Crystal  Symmetry  System  Functional  Remark  Result
near-interfacial V_O in an amorphous HfO₂/InGaZnO₄ bilayer, both layers amorphous  -  0.1 Å into the amorphous InGaZnO4 from interface 2, total charge 0, reaction: the O vacancy + H2 → 2 H on its cations  DFT-r2SCAN  one path at one site in one model; only H's modes are counted, with one too many at the saddle; not checked against measurements  forward-barrier shift from zero-point motion with hydrogen -0.060 eV; ZPE correction to the forward barrier (D) -0.043 eV; zero-point vibrational energy correction to the reverse activation barrier, ordinary hydrogen (¹H) -0.030 eV; zero-point shift of the backward barrier, ²H -0.021 eV; zero-point vibrational energy (ZPVE) correction to the energy of reaction, with H -0.030 eV; ZPE(final state) − ZPE(initial state), D isotope -0.021 eV
oxygen vacancy in amorphous InGaZnO₄ (cooling rate 3 K/ps)  -  168-atom sample no. 8  r²SCAN + transition-state theory  a learned potential made the glass; not checked against measurements; corrected for the glass's own relaxation  log D (base 10, D in cm²/s) for the +2 charge state at 100 °C -23.5; log D (base 10, D in cm²/s) for the +2 charge state at 200 °C -18.9; log D (base 10, D in cm²/s) for the +2 charge state at 300 °C -15.9; log D (base 10, D in cm²/s) for the +2 charge state at 400 °C -13.8
the reaction CH3C(O)N* + O* → CH2C(O)N* + OH* on Cu(111)  -  -  optB88-vdW//rev-vdW-DF2  the same calculation in rev-vdW-DF2 missed its lab check  activation barrier with respect to the separately adsorbed reactants 1.17 eV
bcc tantalum  -  Ni_Ta center  DFT-r2SCAN  the same calculation in PBEsol missed its lab check  diagonal component of the isotropic elastic dipole tensor, P_11 = P_22 = P_33 (positive for lattice expansion) -9.3 eV
BF₃ adsorbed on the Mo(321) surface  -  -  rev-vdW-DF2  -  nearest surface Mo distance from adsorbate F 2.30 Å; nearest surface Mo distance from adsorbate B 2.42 Å; longest intra-adsorbate F-B bond length 1.44 Å
gas-phase dissociative electron attachment e⁻ + V(vinyl)Cl3 → V(vinyl)Cl2⁻ (rearranged) + Cl  -  -  B2GP-PLYP-D3(BJ)//ωB97X-D3(BJ)  not checked against measurements  0 K thermochemical threshold energy 1.26 eV
amorphous In-Ga-Zn-O (In:Ga:Zn = 2:3:1)  -  O atom (bonded to 3 In and 1 Zn; 3.57 Å from the defect) at interstitial H (charge +1; as a hydroxyl; nearest metals Ga at 2.6 Å, In at 2.6 Å, Ga at 2.7 Å, In at 2.8 Å and In at 3.0 Å)  HSE06 on r²SCAN geometries  such values missed their lab check; a learned potential made the glass  C_Q(¹⁷O) -2.32 MHz
cleavage of the Hf–O bond by aqueous HF₂⁻ in the Hf(OH)₃-OHf(OH)₃ cluster model of HfO₂  -  3 further explicit waters, etchant at 1 mol/L, a path on which the metal first binds the new group  B3LYP-D4/C-PCM  this method missed its lab check; the metal has fewer neighbors than in many solids, so may react far more easily than its film; the metal may hold too few waters; ωB97M-V's barriers on metals are below measured ones; forms with a further bridge, which can be much lower, were left out  ΔG(lower → upper point) at T = 25 °C using the barrier-determining pair from ωB97M-V 41.2 kJ mol⁻¹
gaseous CFClI2⁻  -  doublet, anion of: chlorofluorodiiodomethane  ωB97X-D3(BJ)  -  zero-point energy 0.205 eV; ω_min (harmonic) 45 1/cm; highest vibrational frequency in the harmonic approximation 1043 1/cm
reaction of MoO₂Cl₂ with HI to form MoO₂ClI and HCl in the gas phase  -  -  PBE0-D3(BJ)//ωB97X-D3(BJ)  the same calculation in ωB97M-V missed its lab check on activation energies  enthalpy of activation at 298 K (singlet pathway, from separated reactants) 44.9 kJ mol⁻¹
a 3-layer stack of WSe2 in AbA BcB CbC stacking  -  sites lettered from the bottom, anions in capitals  rev-vdW-DF2 with spin-orbit coupling  not checked against measurements  atom-averaged electrostatic potential of layer 2 minus that of layer 1 (counting from the bottom) -41.8 mV; atom-averaged electrostatic potential of layer 3 minus that of layer 2 (counting from the bottom) -10.6 mV
rutile SnO2  P42/mnm  N on O's site, charge +3, spin 1, about C1 symmetry  r²SCAN on HSE06 geometries  this charge is never the stable one  net spin magnetization summed over all N sites 1.22 electrons; net spin magnetization summed over all O sites 0.73 electrons; net spin magnetization summed over all Sn sites 0.05 electrons
reaction Al(Me-amd)(CH3)* → Al(Me-amd)* + CH3* on Ru(10-11)  -  Me-amd: N,N'-dimethylacetamidinate  harmonic transition-state theory on r²SCAN+rVV10//rev-vdW-DF2  the same calculation in rev-vdW-DF2 missed its lab check on barriers  log10 of the forward rate constant in s⁻¹ at 200 °C 6.2; log10 of the forward rate constant in s⁻¹ at 300 °C 7.1; log10 of the forward rate constant in s⁻¹ at 400 °C 7.7; log10(k_rev/s⁻¹) at 300 °C, per site at unit coverages 4.0
Sn2 cluster on Ti(0001)  -  unreacted with the surface  r²SCAN+rVV10  this method missed its lab check; the slab's magnetism may be an artefact  energy of the heaped or upright form less the flat-lying form 2.54 eV
methylated amorphous SiO2 (a model of SiOCH), with 2.8 Si-CH3 and 1.4 OH per nm²  -  reaction O-H* + Ru(EtCp)2 → O-Ru(EtCp)* + EtCpH (Ru(EtCp)2 = bis(ethylcyclopentadienyl)ruthenium) at a full inhibitor layer of bis(dimethylamino)dimethylsilane (bound by SiMe2(NMe2)2 + H* → SiC4H12N* + C2H7N; 0.7 per nm²), 1.45 nm² cell  r²SCAN+rVV10  an unconfirmed saddle; one patch of a glass that a learned potential made; the slab may have a lower form  atoms-in-molecules (AIM) charge of the reacting O atom at the transition state -1.45 e; atoms-in-molecules (AIM) charge of the reacting H atom at the transition state 0.42 e; atoms-in-molecules (AIM) charge of the reacting Ru atom at the transition state 0.81 e; atoms-in-molecules (AIM) charge of the reacting C atom at the transition state -0.19 e
Si-doped GaN (P63mc, 6.25% of N sites substituted, 2.7×10²¹ cm⁻³)  -  periodic array of neutral dopants, at the undoped r2SCAN lattice, no spin-orbit coupling  LAK on r²SCAN geometries  not checked against measurements; the valence band edge is ill-defined  calculated mean energy of the second-lowest majority-spin impurity band in the gap (above the valence band edge) 0.78 eV; calculated bottom of the second-lowest majority-spin impurity band in the gap (above the valence band edge) 0.48 eV; calculated top of the second-lowest majority-spin impurity band in the gap (above the valence band edge) 1.74 eV; filling of the second-lowest majority-spin impurity band in the gap 97 %; share on Si of the second-lowest majority-spin impurity band in the gap 24 %; share of the second-lowest majority-spin intragap impurity band carried by the host atoms adjacent to the Si dopant 28 %
vacuum-separated Hf₀.₅Zr₀.₅O₂ (110) slab containing 8 cation layers and constructed from the monoclinic structure (space group P21/c)  -  Hf and Zr in alternate planes, 2×1 cell, bare  r²SCAN+rVV10  not checked against measurements  average Bader charge per cation in cation layer 7 from the higher-E_vac surface 2.64 e; average Bader charge per cation in cation layer 8 from the higher-E_vac surface 2.58 e
VAl3  I4/mmm  (211) surface, outer planes as cut: Al/Al/Al/V at depths of 0.0/0.4/0.8/1.2 Å, axes: 3.8 × 3.8 × 8.3 Å  RPBE//rev-vdW-DF2  not checked against measurements  γ_surf (at mid-range chemical potentials) 1.56 J/m2
SiOC(CH₃)(CHC(CH₃)(O)) on Ir(111)  -  -  rev-vdW-DF2  this method missed its lab check  E_form using CH₄, H₂O, SiH₄ and H₂ gases as references 2.31 eV
gaseous InHEt2  -  name: diethylhydridoindium  PBE0-D3(BJ)//ωB97X-D3(BJ)  not checked against measurements  vertical ionization energy 8.39 eV; adiabatic ionization energy 7.62 eV; adiabatic electron affinity E_ea 0.38 eV; first VDE of the corresponding monoanion 1.05 eV
TiBr₄ on the bare p(2×2)-reconstructed Si(100) surface with buckled dimers  -  coverage 0.85 per nm², intact  r²SCAN+rVV10  partly dissociated, with a bond stretched by over 18%; the gap nearly closes, so it's sensitive to the cell and method; at best metastable, as a reacted form is lower in r2SCAN+rVV10; some Bader basins are ill defined  Bader net charge on the adsorbed molecule or its fragments -0.97 e
gaseous Si(SiMe3)F3  -  name: trifluoro(trimethylsilyl)silane  PBE0-D3(BJ)//ωB97X-D3(BJ)  not checked against measurements; the ion is at best metastable  first VDE of the corresponding monoanion 1.11 eV
gas-phase reaction BH2(SMe) → BH + MeSH  -  -  r²SCAN-D4//PBE0-D3(BJ)  not checked against measurements; the saddle lies below the separated products; the program warned about an electronic state  enthalpy of activation at 298 K (one step) 401.1 kJ mol⁻¹
stack of two antiparallel PtS₂ monolayers slipping from the AbC AcB to the AbC BaC stacking sequence  -  at -4% biaxial strain, sites lettered from the bottom, anions in capitals  DFT (LDA)  the same calculation in r2SCAN+rVV10 missed its lab check  Frenkel–Kontorova width of a shear-type domain wall 2.72 nm
interstitial boron just below the Ni/Si-terminated (111) surface of NiSi  -  axes b < a < c, 1.3 B atoms/nm², most stable site up to 2.15 Å deep  RPBE on rescaled rev-vdW-DF2 geometries  the same calculation in rev-vdW-DF2 missed its lab check on pure metals  B absorption energy E_abs referenced to gas-phase BH₃ − 3/2 H₂ (negative values are exothermic) 0.06 eV; energy with respect to surface-adsorbed B 0.86 eV
amorphous In-Ga-Zn-O (In:Ga:Zn = 2:1:2)  -  O atom (bonded to 1 In, 1 Ga and 2 Zn; 3.12 Å from the defect) at interstitial H (charge -1; as a hydroxyl; nearest metals Ga at 2.5 Å, Ga at 2.6 Å, Zn at 2.7 Å, Zn at 2.7 Å and Zn at 3.0 Å)  DFT-r2SCAN  such values missed their lab check; a learned potential made the glass; it may ionize in a larger cell; metals trap two of the electrons, and in HSE06 such forms are almost never as stable as charge +1; includes a lasting rearrangement of the glass  C_Q(¹⁷O) 1.56 MHz; asymmetry η_Q of the quadrupole coupling tensor 0.87
amorphous In-Ga oxide (In:Ga = 3:1)  -  O atom (bonded to 4 In; 3.39 Å from the defect) at interstitial H (charge -1; as a hydroxyl; nearest metals In at 2.6 Å, In at 2.6 Å, In at 2.6 Å, In at 2.8 Å and In at 3.1 Å)  LAK on r²SCAN geometries  such values missed their lab check; a learned potential made the glass; it may ionize in a larger cell; metals trap two of the electrons, and in HSE06 such forms are almost never as stable as charge +1; includes a lasting rearrangement of the glass  C_Q(¹⁷O) -3.38 MHz
β-Si3N4(0001) with 6.0 NH2 and 6.0 NH per nm²  -  F atom (no bond to the surface; accepting 3 H bonds from N) of reacted ClF3 (split into ClF2 (with no bond to the surface) and F (on N)), coverage 0.67 per nm²  PBEsol ΔSCF on r²SCAN+rVV10 geometries  its lab check passed, but had no case like this; other products may be lower  F 1s XPS peak position on a binding-energy scale zeroed at the adsorbate-free surface's vacuum level and calibrated with one measured line 687.68 eV
hexagonal tantalum nitride (TaN)  P-6m2, no. 187  solute Ru atoms, rich limits set by the pure elements or spontaneous vacancies, ignoring other compounds  DFT-r2SCAN  this method missed its lab check  activation energy for Ta-vacancy-mediated diffusion at equilibrium under Ta-rich conditions, referenced to the most stable site 6.01 eV; equilibrium E_a for Ta-vacancy-assisted diffusion from the ground-state site, N-rich 3.35 eV
GeHF₂-GeH₃(aq)  -  before any attack on the bond shown by the dash  ωB97M-V/SMD//B3LYP-D4  -  WBI of the Ge–Ge bond to the leaving group 0.94; intrinsic atomic orbital partial charge on the central germanium atom 1.17 e; IAO charge on the leaving Ge 0.31 e; highest occupied molecular orbital (HOMO) energy -10.334 eV; ε_LUMO (orbital may be diffuse) 1.119 eV
wurtzite ZnO(0001) with a bridging hydroxyl coverage of 5.6 OH/nm²  -  reaction O-ZnEt* → O-ZnH* + CH2=CH2 (β-hydride elimination; following O-H* + ZnEt2 → O-ZnEt* + C2H6; the grafted Zn is bonded to one O and one OH of the surface), 1.08 nm² cell  r²SCAN+rVV10  not checked against measurements; the polar slab has an unscreened field  E_a 1.70 eV; barrier for the back reaction of the adsorbed products 0.67 eV
sinoite (disilicon dinitride oxide)  -  Cuᵢ center  r²SCAN with HSE06 band edges  a lower state may be missing; less sure for a partly filled d or f shell; the carriers may be the host's own; an unsure finite-size correction; a charge may not be stable; the host's gap may be too narrow  (+2/+1) charge transition level above the VBM 0.32 eV; (+2/+1) charge transition level below the CBM 6.30 eV